TiAl3 (I4/mmm), D022 structure, in tension along [110], other stresses relaxed
functional: r2SCAN
remark: run without spin, though a magnetic state lies lower at the highest stress
Ti-Al bond length (most elongated bond of this type) under a tensile strain of 12.5%: 3.040 Å
Ti-Al bond length (most elongated bond of this type) under a tensile strain of 15%: 3.107 Å
Ti-Al bond length (most elongated bond of this type) under a tensile strain of 17.5%: 3.175 Å
Ti-Al bond length (most elongated bond of this type) under a tensile strain of 20%: 3.242 Å